Calculated properties

compound & symmetry & system & method & remark & result \\
\hline
GeSiCSn & Pmm2, #25 & - & DFT-PBEsol & - & heat of formation 0.4 eV atom⁻¹ \\
Ga3AlAs4 & P-4m2 & - & DFT-PBEsol & without LO-TO splitting & highest-frequency Γ mode without LO–TO splitting 375 cm^-1 \\
AuGaSe$_2$ & P$\bar{6}$m2, #187 & - & DFT (LDA) & - & DOS near E$_F$ (about ±0.4 eV) 0.583 states/eV per atom \\
ordered Mg$_{0.25}$Zn$_{0.75}$O & P3m1, #156 & - & DFT-PBE & - & mean atomic volume 12 Å³ per atom \\
HfTi$_2$SiO$_8$ & C2/m, #12 & - & DFT-HSE06 & - & calculated lowest direct bandgap 3.441 eV \\
MoSi$_3$C$_4$ & Cm, #8 & -3% [001] uniaxial strain, lateral dimensions fixed & DFT-PBE & - & elastic strain energy 12.62 meV/atom; stress along the uniaxial loading direction (positive for tension) -12.12 GPa \\
ordered CdSe$_{0.4}$Te$_{0.6}$ & I$\bar{4}$m2, #119 & P = 4 GPa & r²SCAN+rVV10 & - & directional harmonic mean hole mass ⟨1/m$_h$*⟩⁻¹ 0.224 m_0 \\
Sr$_2$NiMoO$_6$ & Fm$\bar{3}$m, #225 & P = 4.5 GPa & vdW-DF-cx & - & net magnetic moment μ 0.2 Bohr magnetons per atom \\
SnGe & F-43m & +3% biaxial strain in the (001) plane & GFN1-xTB (tight binding) & without LO-TO splitting & highest-frequency Γ mode without LO–TO splitting 222 cm^-1 \\
YScTa$_2$O$_8$ & P2, #3 & biaxially strained by -0.8% in the (001) plane & AM05 & - & directional harmonic mean hole mass ⟨1/m$_h$*⟩⁻¹ 2.485 m_0; elastic strain energy 1.169 meV/atom; direction-averaged in-plane stress σ$_{ip}$ (positive for tension) -1.974 GPa \\
GdCuPt$_6$O$_8$ & Pm$\bar{3}$, #200 & - & PBE+U & - & mean atomic volume 13 Å³ per atom \\
ordered MgSi$_{0.5}$Ge$_{0.5}$O$_3$ & Cm, #8 & - & DFT-PBE & - & heat of formation -2.3 eV atom⁻¹ \\